Within PBEsol (partly with r²SCAN force constants) + T-matrix and Boltzmann transport, a substitutional boron impurity at the silicon site in zincblende GeSi (ordered model, q = -1, n_def = 1×10²⁰ cm⁻³, T = 300 K, BTE-RTA without phonon-carrier scattering) (remark: the same calculation in r2SCAN missed its lab check on dopants that give free carriers; the real, disordered material conducts heat much less well) is found to have a phonon frequency (below which 50% of the heat is carried) of 1.7 THz and a phonon mean free path (below which 50% of the heat is carried) of 1000 nm.
A substitutional phosphorus impurity at the oxygen site in alpha-quartz silica [P3221] (net magnetization 1 μB (q = +2), 2 μB (q = +1), metastable geometry for q = +2) was studied in DD-r²SCAN (remark: it has rearranged away from the named sites; the spin is unsure; one vibration describes it poorly; such values missed their lab check), where its Huang Rhys factor (charge +2, from the geometry of charge +1) equals 58, its effective phonon energy (charge +2, along the +2/+1 configuration coordinate) equals 43 meV, its Huang Rhys factor (charge +1, from the geometry of charge +2) equals 180, its effective phonon energy (charge +1, along the +2/+1 configuration coordinate) equals 16 meV and its emission width at 0 K (electron capture at charge +2) equals 0.66 eV.
V_O in an amorphous-Al2O3 stack between TiN(001) electrodes (distance to the outermost electrode plane 5.3 Å, interface 2, in am-Al2O3, coordination 3 Al, sheet density 8.6×10¹³ cm⁻²) was studied in r2SCAN (remark: one site in one model), where its charge state at the electrode's Fermi level equals 0.00 e and its shortest distance across the vacancy, Al-Al equals 2.67 Å.
A substitutional zinc impurity at the aluminum site in YAl3N4 [Cm] (ordered compound, not a random alloy, Wyckoff site 2a, 4 × N at d_avg = 1.96 Å) was studied in DD-RSH-CAM (remark: this method missed its lab check on levels), where its zero phonon line (electron capture at charge 0) equals 3.10 eV, its relaxation energy (electron capture at charge 0) equals 0.74 eV, its mean phonon energy (electron capture at charge 0) equals 64 meV, its lower bound on the Huang Rhys factor (electron capture at charge 0) equals 11.5, its classical barrier to nonradiative capture (electron capture at charge 0) equals 1.89 eV and its emission peak if radiative (electron capture at charge 0) equals 2.36 eV.
Within B3LYP-D4/C-PCM, the In-N scission intermediate (InN model cluster: In(OH)2(H2O)-NH2, etchant: HBr, solvent: water) (3 further explicit waters, etchant at 1 mol/L, its parts already together, a path on which the metal first binds the new group; at this point: with the bond whole and a new group other than water on the metal) is found to have a In-N distance (bond to the leaving group) of 2.239 Å, a In-Br distance (new bond) of 2.665 Å and an angle between the new bond and the bond to the leaving group of 94 degrees.
the cleavage of adsorbed CH3C into CH3* and C* at the IrSi(011) surface terminated by Si atoms (Miller indices for b < a < c) was studied in harmonic transition-state theory on r²SCAN+rVV10//rev-vdW-DF2 (remark: the same calculation in rev-vdW-DF2 missed its lab check on barriers), where its log10 of the forward rate constant in s⁻¹ (200 °C) equals -8.8, its log10 of the forward rate constant in s⁻¹ (300 °C) equals -5.0, its log10 of the forward rate constant in s⁻¹ (400 °C) equals -2.3 and its log10 of the backward rate constant in s⁻¹ (300 °C, per site at unit coverages) equals -3.4.
the gas-phase reaction Te(OtBu)2 + NH3 → Te(NH2)(OtBu) + tBuOH was studied in ωB97M-V//PBE0-D3(BJ) (remark: not checked against measurements; the barrier from the reactants' complex may be much higher), where its activation enthalpy at 298 K (one step, from separated reactants) equals 89.9 kJ/mol, its Gibbs energy of activation at 298 K and 1 bar (one step, from separated reactants) equals 136 kJ/mol, its Gibbs energy of activation at 500 K and 1 bar (one step, from separated reactants) equals 167 kJ/mol and its Gibbs energy of activation at 700 K and 1 bar (one step, from separated reactants) equals 198 kJ/mol.
Within HISS, a peroxide-type STH defect (q = +2) in a-InGaZnO (In/Ga/Zn = 1/2/1) (residing within a few Å of an O atom with states at the top of the valence band, original first shell: Zn at 1.89, 1.92 and 1.94 Å) (remark: a learned potential made the glass; not checked against measurements, and a related check on crystals missed; a single hole may be bound too weakly; one site in one model; includes a lasting rearrangement of the glass) is found to have a transition level below conduction band (+2/+1) of 1.81 eV and a transition level above valence band (+2/+1) of 1.96 eV.